Computed values

crystal	functional	remark	nearest-neighbor Ta distance at the saddle point of the minimum-barrier hop [angstrom]	perpendicular height at the transition state for the most favourable hop, referenced to the clean surface's highest atom [angstrom]	net atomic charge from Bader analysis at the saddle of the easiest hop [e]	magnitude of the Hirshfeld atomic spin population N↑ − N↓ of the adatom at the easiest hop's saddle point [μB]
isolated W adatom on Ta(110) with 25% Ti in the top layer	DFT (PBEsol)	the added element's arrangement is assumed	2.41	1.79	-0.56	0.00